HSE06 gives the zinc–vacancy complex (Zn_Si–V_Si) in diamond cubic silicon (charge -2, spin 1, about C3v symmetry) a N↑ − N↓ summed over all Si atoms of 1.99 electrons and a N↑ − N↓ summed over all Zn atoms of 0.01 electrons.